{"formula": "bond scission in cyclo[C(CH(CH3)2)CH(O)CHC(CH3)CHCH]* that forms cyclo[C(CH(CH3)2)CH(O)CHC(CH2)CHCH]* and an adatom of H on Ru(0001)", "xc": "harmonic transition-state theory on RPBE//rev-vdW-DF2", "base-10 logarithm of the forward reaction rate constant in s⁻¹ at 200 °C": 11.5, "base-10 logarithm of the forward reaction rate constant in s⁻¹ at 300 °C": 11.8, "base-10 logarithm of the forward reaction rate constant in s⁻¹ at 400 °C": 12.0, "log10(k_rev/s⁻¹) at 300 °C, per site at unit coverages": 6.6}